We ran PBEsol on YPb2BiO6 (C2/m) and found that its bulk modulus is 121 GPa. We ran PBEsol on monoclinic ordered Cs0.4Rb0.6H (C2/m, No. 12) and found that its bulk modulus is 11 GPa. When monoclinic Au1 Cl2 I1 K3 Rb1 (Pm, No. 6) is calculated with MACE-MPA-0 (machine-learned potential), the bulk modulus is 15 GPa. When tetragonal Cu1 K1 Li4 O2 Se1 (P4/mmm, No. 123) is calculated with MACE-MPA-0 (machine-learned potential), the bulk modulus is 43 GPa. We ran PET-MAD-S 1.6 (machine-learned potential) on NaScOsH6 (F-43m) and found that its bulk modulus is 80 GPa. When monoclinic As4 Cd1 Sr4 Zn1 (Cm, No. 8) is calculated with PBEsol, the bulk modulus is 45 GPa. When rhombohedral Al5 Bi2 P1 Sb2 (R3m, No. 160) is calculated with PBEsol, the bulk modulus is 53 GPa. When orthorhombic Al3 Co1 (Cmcm, No. 63) is calculated with EAM (force field), the bulk modulus is 96 GPa. We ran PBEsol on Y3RhGa3Si2 (P-62m) and found that its bulk modulus is 105 GPa. When In3Al2P2Sb3 (R3m) is calculated with PET-OMAD-S (machine-learned potential), the bulk modulus is 52 GPa. When cubic C1 Zn1 Zr3 (Pm-3m, No. 221) is calculated with HSE03, the bulk modulus is 140 GPa. We ran PBEsol on monoclinic Al2 Ni5 Pt3 (Pm, No. 6) and found that its bulk modulus is 224 GPa. We ran PBEsol on rhombohedral C1 Pd2 V2 (R-3m, No. 166) and found that its bulk modulus is 215 GPa. We ran HSE06 on HfTi2InB (P4/mmm) and found that its bulk modulus is 137 GPa. When NiSnO2 (P63/mmc) is calculated with PET-OMat-S (machine-learned potential) (remark: not the ground state), the bulk modulus is 120 GPa. When rhombohedral P1 Sc2 Sn1 (R-3m, No. 166) is calculated with PBEsol, the bulk modulus is 81 GPa. We ran PBEsol on monoclinic Cd3 Mg1 S3 Se1 (Cm, No. 8) and found that its bulk modulus is 57 GPa. We ran PBEsol on orthorhombic Pd3 Rb2 Se4 (Fmmm, No. 69) and found that its bulk modulus is 21 GPa. When orthorhombic Hf1 Nb1 Pd4 (Pmmm, No. 47) is calculated with PBEsol, the bulk modulus is 198 GPa. We ran LDA on tetragonal N4 Si1 Sn1 Zn2 (I-4, No. 82) and found that its bulk modulus is 186 GPa. We ran PET-OMat-S (machine-learned potential) on BaSr3Pd (Pm-3m) and found that its bulk modulus is 19 GPa. We ran SevenNet-l3i5 (machine-learned potential) on V2SiSb3 (P-4m2) and found that its bulk modulus is 119 GPa. When orthorhombic Cu5 Ti1 (Cmmm, No. 65) is calculated with PBEsol, the bulk modulus is 159 GPa. We ran PBEsol on MoTaNbC3 (P-3m1) and found that its bulk modulus is 340 GPa.